Within DFT-PBEsol, Th3As4 (I-43d) is found to have a mean linear thermal expansion coefficient at 300 K (full QHA, PBEsol) of 8.7 ×10⁻⁶ K⁻¹ and a fraction of the positive thermal expansion canceled by negative-Grüneisen modes at 300 K (PBEsol) of 0.0 %. Within DFT-PBEsol, spinel CuIr₂S₄ is found to have a mean linear thermal expansion coefficient at 300 K (full QHA, PBEsol) of 7.3 ×10⁻⁶ K⁻¹ and a fraction of the positive thermal expansion canceled by negative-Grüneisen modes at 300 K (PBEsol) of 7 %. Within DFT-PBEsol, SrMgTl₂ (Fm3̄m) is found to have a mean linear thermal expansion coefficient at 300 K (full QHA, PBEsol) of 28.5 ×10⁻⁶ K⁻¹ and a fraction of the positive thermal expansion canceled by negative-Grüneisen modes at 300 K (PBEsol) of 0.0 %. Within PBEsol, fully quasi-harmonic, ErInTe2 (R-3m) is found to have a mean linear thermal expansion coefficient at 300 K (full QHA, PBEsol) of 22.0 ×10⁻⁶ K⁻¹. LuRhPdGe₂ (I4̄m2) was studied in DFT-PBEsol, where its mean linear thermal expansion coefficient at 300 K (full QHA, PBEsol) equals 13.8 ×10⁻⁶ K⁻¹ and its fraction of the positive thermal expansion canceled by negative-Grüneisen modes at 300 K (PBEsol) equals 1 %. Nb₂MoSi₂ (P4/mbm) was studied in PBEsol, fully quasi-harmonic, where its mean linear thermal expansion coefficient at 300 K (full QHA, PBEsol) equals 7.2 ×10⁻⁶ K⁻¹. Within PBEsol, fully quasi-harmonic, Re₂H (P3̄m1) is found to have a mean linear thermal expansion coefficient at 300 K (full QHA, PBEsol) of 5.8 ×10⁻⁶ K⁻¹. NbBeB (P6̄m2) was studied in DFT-PBEsol, where its mean linear thermal expansion coefficient at 300 K (full QHA, PBEsol) equals 5.4 ×10⁻⁶ K⁻¹ and its degree of cancellation of the positive part of the thermal expansion by negative-γ phonon modes at 300 K with the PBEsol functional equals 0.0 %. Ta₄N₅ (I4/m) was studied in DFT-PBEsol, where its mean linear thermal expansion coefficient at 300 K (full QHA, PBEsol) equals 5.3 ×10⁻⁶ K⁻¹ and its fraction of the positive thermal expansion canceled by negative-Grüneisen modes at 300 K (PBEsol) equals 0.0 %. Within DFT-PBEsol, Yb₂Ag₇ (Cmcm) is found to have a mean linear thermal expansion coefficient at 300 K (full QHA, PBEsol) of 19.4 ×10⁻⁶ K⁻¹, a fraction of the positive thermal expansion canceled by negative-Grüneisen modes at 300 K (PBEsol) of 1 % and a PBEsol product Bα_L² of the 0 K bulk modulus and the squared mean linear expansivity at 300 K of 24.7 J/(m³ K²). Within PBEsol, fully quasi-harmonic, Zr8MoTc (P4/m) is found to have a mean linear thermal expansion coefficient at 300 K (full QHA, PBEsol) of 7.2 ×10⁻⁶ K⁻¹. Within PBEsol, fully quasi-harmonic, PrOsIrB2 (Fdd2) is found to have a mean linear thermal expansion coefficient at 300 K (full QHA, PBEsol) of 5.3 ×10⁻⁶ K⁻¹. ScNiAl₂ (Cmcm) was studied in PBEsol, fully quasi-harmonic, where its mean linear thermal expansion coefficient at 300 K (full QHA, PBEsol) equals 11.1 ×10⁻⁶ K⁻¹. Within PBEsol, fully quasi-harmonic, CaAlAcO₄ (I4mm) is found to have a mean linear thermal expansion coefficient at 300 K (full QHA, PBEsol) of 11.3 ×10⁻⁶ K⁻¹. CaCdGe (P6̄2m) was studied in PBEsol, fully quasi-harmonic, where its mean linear thermal expansion coefficient at 300 K (full QHA, PBEsol) equals 20.2 ×10⁻⁶ K⁻¹. Within DFT-PBEsol, SrErMg₂ (P4/mmm) is found to have a mean linear thermal expansion coefficient at 300 K (full QHA, PBEsol) of 19.1 ×10⁻⁶ K⁻¹, a fraction of the positive thermal expansion canceled by negative-Grüneisen modes at 300 K (PBEsol) of 0.0 % and an isentropic temperature-pressure coefficient (PBEsol, 300 K) of 11.7 K/GPa. VNiP (P-62m) was studied in DFT-PBEsol, where its mean linear thermal expansion coefficient at 300 K (full QHA, PBEsol) equals 8.9 ×10⁻⁶ K⁻¹ and its fraction of the positive thermal expansion canceled by negative-Grüneisen modes at 300 K (PBEsol) equals 0.0 %. Within DFT-PBEsol, Ti₅ZnBi₃ (P6₃/mcm) is found to have a mean linear thermal expansion coefficient at 300 K (full QHA, PBEsol) of 12.5 ×10⁻⁶ K⁻¹, a fraction of the positive thermal expansion canceled by negative-Grüneisen modes at 300 K (PBEsol) of 0.0 % and a PBEsol-calculated average linear TEC mismatch with a 21 × 10⁻⁶ K⁻¹ target at T = 300 K of 9.2 ×10⁻⁶ K⁻¹. Within DFT-PBEsol, Mo4Ni3Al5B4 (Pmmm) is found to have a mean linear thermal expansion coefficient at 300 K (full QHA, PBEsol) of 9.3 ×10⁻⁶ K⁻¹ and a degree of cancellation of the positive part of the thermal expansion by negative-γ phonon modes at 300 K with the PBEsol functional of 0.0 %. Within PBEsol, fully quasi-harmonic, Th₃SiC (Cmcm) is found to have a mean linear thermal expansion coefficient at 300 K (full QHA, PBEsol) of 7.5 ×10⁻⁶ K⁻¹. ScHf₃B₂N₃ (P3m1) was studied in PBEsol, fully quasi-harmonic, where its mean linear thermal expansion coefficient at 300 K (full QHA, PBEsol) equals 6.3 ×10⁻⁶ K⁻¹. PaRhSn (F4̄3m) was studied in DFT-PBEsol, where its mean linear thermal expansion coefficient at 300 K (full QHA, PBEsol) equals 9.6 ×10⁻⁶ K⁻¹ and its fraction of the positive thermal expansion canceled by negative-Grüneisen modes at 300 K (PBEsol) equals 0.0 %. Within DFT-PBEsol, Cu2Si3P5 (Imm2) is found to have a mean linear thermal expansion coefficient at 300 K (full QHA, PBEsol) of 4.4 ×10⁻⁶ K⁻¹ and a fraction of the positive thermal expansion canceled by negative-Grüneisen modes at 300 K (PBEsol) of 23 %. MgZnMo3N5 (P3m1) was studied in DFT-PBEsol, where its mean linear thermal expansion coefficient at 300 K (full QHA, PBEsol) equals 6.9 ×10⁻⁶ K⁻¹ and its fraction of the positive thermal expansion canceled by negative-Grüneisen modes at 300 K (PBEsol) equals 0.0 %. Within DFT-PBEsol, Zr₂CuSb₃ (P4̄m2) is found to have a mean linear thermal expansion coefficient at 300 K (full QHA, PBEsol) of 11.5 ×10⁻⁶ K⁻¹ and a fraction of the positive thermal expansion canceled by negative-Grüneisen modes at 300 K (PBEsol) of 0.0 %. Within DFT-PBEsol, ThFe2B6 (Immm) is found to have a mean linear thermal expansion coefficient at 300 K (full QHA, PBEsol) of 6.0 ×10⁻⁶ K⁻¹ and a fraction of the positive thermal expansion canceled by negative-Grüneisen modes at 300 K (PBEsol) of 0.0 %. Within DFT-PBEsol, TaPdPt₂ (I4/mmm) is found to have a mean linear thermal expansion coefficient at 300 K (full QHA, PBEsol) of 8.2 ×10⁻⁶ K⁻¹, a fraction of the positive thermal expansion canceled by negative-Grüneisen modes at 300 K (PBEsol) of 0.0 % and a mismatch in average coefficient of linear thermal expansion (CLTE) between 300 and 1000 K against a reference of 8 × 10⁻⁶/K (PBEsol) of 0.0 ×10⁻⁶ K⁻¹. BaTaNbO6 (P63) was studied in DFT-PBEsol, where its mean linear thermal expansion coefficient at 300 K (full QHA, PBEsol) equals 4.8 ×10⁻⁶ K⁻¹ and its fraction of the positive thermal expansion canceled by negative-Grüneisen modes at 300 K (PBEsol) equals 32 %. Within DFT-PBEsol, Lu₂CSb (P6₃/mmc) is found to have a mean linear thermal expansion coefficient at 300 K (full QHA, PBEsol) of 10.4 ×10⁻⁶ K⁻¹ and a degree of cancellation of the positive part of the thermal expansion by negative-γ phonon modes at 300 K with the PBEsol functional of 0.0 %. Within DFT-PBEsol, ScTcB₂ (Pnma) is found to have a mean linear thermal expansion coefficient at 300 K (full QHA, PBEsol) of 6.0 ×10⁻⁶ K⁻¹ and a fraction of the positive thermal expansion canceled by negative-Grüneisen modes at 300 K (PBEsol) of 0.0 %. AuGa (Pnma) was studied in PBEsol, fully quasi-harmonic, where its mean linear thermal expansion coefficient at 300 K (full QHA, PBEsol) equals 20.1 ×10⁻⁶ K⁻¹. Within DFT-PBEsol, Sc₂Pd₆H (P4/mmm) is found to have a mean linear thermal expansion coefficient at 300 K (full QHA, PBEsol) of 14.4 ×10⁻⁶ K⁻¹.